Calculated properties

Q: What does PBEsol (partly with r²SCAN force constants) + T-matrix and Boltzmann transport give for a Zn-for-Si substitution in 3C-carborundum (neutral, 2 unpaired electrons, 1e20 defects/cm³) (remark: the same calculation in r2SCAN missed its lab check; leaves out scattering by the defect's spin or reorientation; may not be converged in the phonon mesh; rough, as its spin state depends on the k-points)?
A: The relative reduction in κph (300 K) is 63 % and the defect contribution to the thermal resistivity at room temperature is 3.5 m K/kW.